Q: What does DFT (r2SCAN) give for a Ru-on-Co substitution (Ru_{Co}) in RhCo (No. 187) (1-in-18 replacement) (remark: doubtful: it includes the strain energy of another functional's geometry)?
A: The substitution energy is 0.5 eV.